First-principles data

M-dysprosium orthotantalate was studied in r²SCAN, where its elastic stiffness constant C46 equals -6.0 GPa.
Within r²SCAN+U+rVV10, monoclinic CoFeBrCl4 (C2/m) is found to have a NN Fe–Cl separation of 2.14 Å, a NN Co–Cl separation of 2.38 Å and a NN Co–Br separation of 2.40 Å.
Within r²SCAN, In2Ga4Bi (P2/m) is found to have an imaginary part of the interband dielectric function at 0.5 eV of 143, an imaginary part of the interband dielectric function at 0.75 eV of 103, an imaginary part of the interband dielectric function at 1 eV of 86, an imaginary part of the interband dielectric function at 1.25 eV of 60, an imaginary part of the interband dielectric function at 1.5 eV of 46 and an imaginary part of the interband dielectric function at 2 eV of 24.
Within r²SCAN, orthorhombic Na2AuAs (Cmcm) is found to have a mean atoms-in-molecules (AIM) basin volume for Na of 10.1 Å3, a mean atoms-in-molecules (AIM) basin volume for Au of 31.6 Å3 and a mean atoms-in-molecules (AIM) basin volume for As of 37.8 Å3.
monoclinic TaNb6W3 (P2_1/m) was studied in r²SCAN, where its density of electronic states at ε_F equals 0.95 per eV per atom.
C14 Laves phase ScTc2 (P6_3/mmc) was studied in r²SCAN, where its mean Bader charge on scandium atoms equals 1.56 e and its mean Bader charge on technetium atoms equals -0.78 e.
Within r²SCAN+rVV10, tetragonal BaCoZnP (P4/nmm) is found to have a wavelength of the dip in reflectivity of 520 nm and a R at the reflectance dip of 45 %.
tetragonal ordered Fe3Ge0.5Si0.5 (P4/mmm) was studied in r²SCAN, where its Fe 3d orbital occupancy per atom equals 6.8, its occupied Fe 3d band centre relative to E_F equals -2.67 eV, its Ge 4s orbital occupancy per atom equals 1.4, its occupied Ge 4s band centre relative to E_F equals -10.28 eV, its Ge 4p orbital occupancy per atom equals 3.3 and its occupied Ge 4p band centre relative to E_F equals -4.75 eV.
ZrTiGa6 (P4/mmm) was studied in r²SCAN, where its σ_abs/V for a small spherical nanoparticle in water at λ = 400–700 nm equals 14 μm²/μm³ and its σ_abs/V for a small spherical nanoparticle in water at λ = 700–1350 nm equals 4.7 μm²/μm³.
tetragonal GdFe2B2 (I4/mmm) was studied in r²SCAN, where its density of electronic states at ε_F equals 0.33 per eV per atom.
MgHf4In5 (P4/mmm) was studied in r²SCAN, where its reflectivity for light of wavelength 450 nm equals 52 %, its reflectivity for light of wavelength 550 nm equals 54 %, its reflectivity for light of wavelength 633 nm equals 52 % and its reflectivity for light of wavelength 650 nm equals 52 %.
Within r²SCAN, hexagonal TaNb2AlB8 (P6/mmm) is found to have a wavelength of the dip in reflectivity of 460 nm and a R at the reflectance dip of 50 %.
monoclinic Hf2FeGe (P2_1/m) was studied in r²SCAN, where its mean Bader charge on hafnium atoms equals 1.38 e, its mean Bader charge on iron atoms equals -1.20 e and its mean Bader charge on germanium atoms equals -1.55 e.
Within r²SCAN, monoclinic ordered Au2In0.5Al0.5 (C2/m) is found to have a σ_abs/V for a small spherical nanoparticle in water at λ = 400–700 nm of 17 μm²/μm³ and a σ_abs/V for a small spherical nanoparticle in water at λ = 700–1350 nm of 2.6 μm²/μm³.
monoclinic K3LiIrO4 (C2/c) was studied in r²SCAN shifted to the HSE06 gap, where its refractive index n_b at 589 nm equals 1.88, its n(589 nm) at 10° from c equals 1.91 and its RI at 589 nm (almost normal to the bc plane) equals 2.13.
rhombohedral BaSr(SeO4)2 (R-3) was studied in r²SCAN, where its absolute value of eQV_zz/h at the strontium nucleus equals 8.91 MHz, its highest ν_NQR(Sr) equals 1.49 MHz, its principal EFG component V_zz at the Se site equals -0.93 ×10²¹ V/m² and its Se-site field-gradient asymmetry parameter equals 0.00.
Within r²SCAN, Hf2AgZn (P4mm) is found to have a Hf 5d orbital occupancy per atom of 3.2, an occupied Hf 5d band centre relative to E_F of -1.75 eV, an Ag 4d orbital occupancy per atom of 9.8, an occupied Ag 4d band centre relative to E_F of -5.25 eV, a Zn 3d orbital occupancy per atom of 10 and an occupied Zn 3d band centre relative to E_F of -7.53 eV.
AgIn4Ga (I4/mcm) was studied in r²SCAN, where its lightness (L*) equals 94, its color coordinate a* equals 0.00, its CIELAB yellow-blue coordinate b* equals 0.00 and its CIE 1976 a,b chroma equals 1.
hexagonal CeCd3P3 (P6_3/mmc) was studied in r²SCAN, where its ab-plane effective electron mass equals 6.5 m₀ and its conduction-band effective mass along c equals 17 m₀.
Within r²SCAN shifted to the HSE06 gap, monoclinic CaNb2O(P4O13)(P2O7) (C2/m) is found to have a direct absorption edge (α = 1 μm⁻¹) of 4.47 eV, a calculated optical absorption onset relative to E_g of 0.42 eV, a direct absorption edge (α = 10 μm⁻¹) of 4.84 eV, an absorption coefficient at 589 nm from direct transitions of 0.00 per μm and a limiting efficiency of a 0.5-micrometre-thick solar cell based on the direct absorption spectrum of 0.0 %.
Zr6RhAs2 (P-62m) was studied in r²SCAN, where its ρ × λ (worst axis) equals 28.7 ×10⁻¹⁶ Ω m².
Within r²SCAN, monoclinic CoGaSn (C2/m) is found to have a NN Co–Ga separation of 2.48 Å and a NN Co–Sn separation of 2.61 Å.
trigonal AgUI6 (P-31m) was studied in r²SCAN+rVV10 shifted to the HSE06 gap, where its calculated optical absorption onset relative to E_g equals 0.11 eV, its direct absorption edge (α = 10 μm⁻¹) equals 1.80 eV, its absorption coefficient at 589 nm from direct transitions equals 7.8 per μm and its limiting efficiency of a 0.5-micrometre-thick solar cell based on the direct absorption spectrum equals 29.6 %.
Within r²SCAN, monoclinic Pt8Cu2Al (C2/m) is found to have a principal EFG component V_zz at the Cu site of -1.05 ×10²¹ V/m², a Cu-site field-gradient asymmetry parameter of 0.97, an absolute value of eQV_zz/h at the copper nucleus of 5.60 MHz, a highest ν_NQR(Cu) of 3.21 MHz, a principal EFG component V_zz at the Al site of 0.71 ×10²¹ V/m² and an Al-site field-gradient asymmetry parameter of 0.24.